First-principles data

At the r2SCAN+rVV10 level, La-doped ferroelectric HfO2 (Pca21, 6.25% cation substitution, 1.56% of O sites vacant for charge compensation) with dopants filling adjacent (001) cation planes one after another (stress-free, Hf30La2O63 cell, uniform polarization reversal through the tetragonal structure) (remark: the tetragonal structure is distorted) shows a mean anion shift relative to the cation sublattice of 0.558 Å and a path-averaged effective charge of an anion of -1.94 e.

At the PBE0-D3(BJ)//ωB97X-D3(BJ) level, Si(CF3)Cl → SiCl + CF3 (gas phase) (remark: not checked against measurements) shows an energy required to break the bond at T = 0 K of 2.74 eV.

At the r2SCAN meta-GGA level, a vacancy of Hf in monoclinic HfO2 (P21/c) (net spin 1 μB at charge -3 and 0 μB at charge -4) (remark: one charge is never the lowest (negative U); from an extrapolated curve; such barriers missed their lab check, and real ones can be far lower) shows an electron capture barrier from Marcus theory (initial charge state -3) of 1.10 eV.

At the CCSD(T)//PBE0-D3(BJ) level, the gas-phase reaction In(CF3)Cl2 → InCl2 + CF3 (remark: not checked against measurements) shows a BDE at 298 K of 227.9 kJ mol⁻¹.

At the ωB97X-D3(BJ) level, gaseous NHMe⁻ (singlet, anion of: methylaminyl radical) shows a smallest carbon-hydrogen bond distance of 1.105 Å, a maximum C–H bond length of 1.127 Å, a C–N interatomic distance of 1.437 Å and a bond length r(N-H) of 1.023 Å.

According to r2SCAN+rVV10, the reaction O-H* + AlMe2(OiPr) → O-AlMe(OiPr)* + CH4 (AlMe2(OiPr) = isopropoxodimethylaluminium) at a full inhibitor layer of (dimethylamino)trimethylsilane (bound by SiMe3(NMe2) + H* → SiC3H9* + C2H7N; 2.8 per nm²) on a-SiO2 with an OH site density of 4.1 sites/nm² (1.45 nm² cell) (remark: not checked against measurements; one patch of a glass that a learned potential made; the slab has a lower form) has a transition-state energy referenced to the reactants at infinite separation of 0.22 eV, an activation barrier relative to the adsorbed state of 0.89 eV, a change in transition-state energy on inhibition, inhibited minus uninhibited, most favourable site on each surface of 1.44 eV, a reaction energy with the products still adsorbed, referenced to the separated reactants of -2.20 eV and a net reaction energy with reactants and products at infinite separation of -2.03 eV.

According to optB88-vdW//rev-vdW-DF2, hydrogen adatom on phosphorus-precovered iridium (111) (5.0 × 10¹⁴ P atoms/cm²) (1.61 nm² cell) (remark: the same calculation in rev-vdW-DF2 missed its lab check on clean surfaces) has an E_form (ref. H2(g)) of -0.37 eV.

At the r2SCAN ΔSCF on r2SCAN+rVV10 geometries level, a surface Zn atom (bonded to H and 3 O; 1.4 Å below the adsorbate-free surface's top heavy atom) beside reacted SiH3(NiPr2) (split into C6H16NSi (on Ga and O) and H (on Zn)) on clean amorphous InGaZnO4 surface (coverage 0.86 per nm²) (remark: its lab check passed, but had no case like this; one small patch, and a learned potential made the glass; its calibration, in a metal, may not carry over; other products may be lower) shows a Zn 2p3/2 core-electron binding energy (CEBE) from the adsorbate-free substrate's vacuum level on a scale anchored to one measured line of 1026.93 eV.

At the DD-PBE0 level, N on O's site in amorphous In-Zn oxide (In:Zn = 2:1) (at an O site originally bonded to In at 2.09 Å, In at 2.22 Å, In at 2.25 Å, Zn at 2.47 Å) (remark: a learned potential made the glass; not checked against measurements, and a related check on crystals missed; one site in one model; includes a lasting rearrangement of the glass) shows an incorporation energy of ½N2 into the O vacancy (initial charge 0, final charge -1, Fermi energy at the CBM, negative if exothermic) of 0.77 eV and an incorporation energy of ½N2 into the O vacancy (initial charge +2, final charge -1, Fermi energy at the CBM, negative if exothermic) of 1.71 eV.

According to HSE06 hybrid DFT, O on Si's site in diamond cubic Si (Fd-3m) (in its lowest form at each charge) has a V_rel (q = 0) of -15.8 Å3, a minimum dE_f/dε over defect orientations for biaxial tensile strain in the (001) plane, charge state 0 of 9 meV/%, a largest (most positive or least negative) strain derivative of the formation energy among defect orientations, (001) biaxial tension, q = 0 of 347 meV/%, a lowest slope of formation energy vs. tensile strain among defect orientations, uniaxial stress along [110], charge 0 of 4 meV/% and a strain sensitivity of the defect formation energy under [110] uniaxial tensile stress, signed maximum over orientations (q = 0) of 171 meV/%.

According to GGA-PBEsol, the TaSi2/F/TaSi2 stack ((0001)-oriented C40 leads, 6.7 F atoms/nm²) (listed from the bottom up, close-packed rows parallel) (remark: the same calculation in r2SCAN missed its lab check; an idealized interface; the parted faces rebuild) has a W_sep,min of 1.68 J/m².

According to vdW-DF2, SiCl4 adsorbed on bare RuAl(110) (coverage 1.00 per nm², intact) (remark: the same calculation in r2SCAN+rVV10 missed its lab check; at best metastable, as a reacted form is lower in r2SCAN+rVV10) has an adsorption energy E_ads (negative = exothermic) of -0.45 eV.